Computed values

compound	symmetry	theory	atomic volume [Å^3/atom]
(H3O)Cs2(HSO4)(SO4)·H2O	P1	r²SCAN	17